substrate-free Hf0.5Zr0.5O2 film 5 cation layers thick, cut parallel to the (111) plane of the non-polar Pbcn crystal, indexed on a 4.9 × 5.7 × 5.2 Å cell, Hf and Zr in alternate planes, with 1 HF taken up on each face per 48 Å² cell by r²SCAN+rVV10 (remark: not checked against measurements) => energy of the crystal that it was cut from relative to the bulk monoclinic (P21/c) phase 131.9 meV per cation
a free-standing (010) film of 6 cation layers cut from non-polar orthorhombic (Pbcn) ZrO2, indexed on a 5.0 × 5.6 × 5.2 Å cell, with 2 H2O taken up on each face per 26 Å² cell by r²SCAN on r²SCAN+rVV10 geometries (remark: not checked against measurements) => energy of the crystal that it was cut from relative to the bulk monoclinic (P21/c) phase 125.9 meV per cation
isolated slab with 4 metal-atom layers built from bulk ferroelectric Pca21 HfO2 in the (001) orientation, polar axis c, 1×2 cell, with 1 × (O²⁻ added on the positive face and O²⁻ taken off on the negative face) per 52 Å² cell by HSE06 on r²SCAN+rVV10 geometries (remark: not checked against measurements) => energy of the crystal that it was cut from relative to the bulk monoclinic (P21/c) phase 72.4 meV per cation